Calculated properties

Ge, F–S complex (F<sub>i</sub>–S<sub>Ge</sub>), spin magnetic moments of 1 and 0 μB in charge states 0 and -1, respectively | HSE06 (remark: one charge is never the lowest (negative U); it has rearranged away from the named sites; one vibration describes it poorly; from an extrapolated curve; such values missed their lab check) | Huang–Rhys factor in charge state -1, starting from the geometry of charge state 0: 29
gaseous InMe2Ph, name: dimethyl(phenyl)indium | binary-encounter-Bethe (BEB) theory on Hartree-Fock orbitals with an ωB97M-V threshold (remark: this method missed its lab check) | maximum total electron ionization cross section σ<sub>max</sub>: 22.7 Å²